Calculated properties

Task: estimate the r2SCAN result for the (0001) face of Cd<sub>2</sub>Pd<sub>3</sub>Zr in #164.
Answer: work function 4.19 eV

In the lab, Al2ZnTe4 (I-4) shows a density of 4.95 g/cm³ (defect chalcopyrite (uncertain)).
Q: What does HSEsol give for defect chalcopyrite Al<sub>2</sub>ZnTe<sub>4</sub>?
A: The theoretical least direct gap is 2.52 eV, the theoretical band gap with spin-orbit coupling is 2.08 eV, the density is 4.99 g/cm³ and the energy above competing phases is -23 meV/atom.